Calculated properties

Task: estimate the r²SCAN result for CsCl-type LaMg.
Answer: DOS at the Fermi level 1.06 per eV per atom

Task: estimate the r²SCAN result for V<sub>4</sub>C<sub>2</sub>N (space group C2/c).
Answer: DOS at the Fermi level 0.533 per eV per atom

Task: estimate the r²SCAN+U result for Ag2V2F15 (space group P-1).
Answer: DOS at the Fermi level 0.074 per eV per atom

Task: estimate the r²SCAN+U result for Ni<sub>9</sub>O<sub>10</sub> (space group C2/m).
Answer: DOS at the Fermi level 0.23 per eV per atom

Task: estimate the r²SCAN result for PaPtSi (space group P6<sub>3</sub>/mmc).
Answer: DOS at the Fermi level 1.012 per eV per atom

Task: estimate the r²SCAN result for La<sub>6</sub>CoSi<sub>3</sub> (space group C2/m).
Answer: DOS at the Fermi level 0.61 per eV per atom

Q: What does r²SCAN give for Li<sub>5</sub>Sn (space group P6/mmm)?
A: The DOS at the Fermi level is 0.416 per eV per atom.

Task: estimate the r²SCAN result for Ca4Cu3Zn5 (space group Pm).
Answer: DOS at the Fermi level 0.489 per eV per atom

Q: What does r²SCAN+rVV10 give for Cr<sub>2</sub>S<sub>2</sub>Cl (space group Pnma)?
A: The DOS at the Fermi level is 0.465 per eV per atom.